DFT results

According to r2SCAN, cubic Ni4Sb4Zr3 (P-43m) has a mean atomic volume of 20.2 Å^3/atom.

Experimentally, HNaO (rhombic, Cmcm) has a formation enthalpy of -425 kJ/mol, or -1.47 eV/atom (298 K). According to r2SCAN, orthorhombic HNaO (Pbcm) has an enthalpy of formation of -1.44 eV/atom.